Calculated properties

Task: estimate the HSE06 ΔSCF on r2SCAN+rVV10 geometries result for a Si atom (in a molecule with no bond to the surface; bonded to N and 3 C; one of 2 alike) of intact adsorbed SiMe3(NHSiMe3) on Si(100)-(2×1), with one OH and one H on each dimer, and every OH on the same side of the row (coverage 0.85 per nm²) (remark: not checked against measurements; the surface is metastable, as it has a lower form).
Answer: core-level Si 2p3/2 binding-energy shift relative to Si bonded to N and 3 C in gaseous SiMe3(NHSiMe3) -0.81 eV

Task: estimate the r2SCAN ΔSCF on r2SCAN+rVV10 geometries result for a Si atom (bonded to 3 H and Si) of intact adsorbed Si2H6 on bare (-111) surface of monoclinic HfO2 (areal coverage of 0.76 per square nanometer) (remark: not checked against measurements; at best metastable, as a reacted form is lower).
Answer: Si 2p3/2 core-level shift with respect to Si bound to 3 H and another Si in gaseous Si2H6 -1.71 eV, initial-state contribution to the Si 2p3/2 core-level shift relative to Si bonded to 3 H and Si in gas-phase Si2H6 -0.20 eV and relaxation contribution to the Si 2p3/2 chemical shift, referenced to silicon bonded to 3 H and one Si in the free Si2H6 molecule -1.51 eV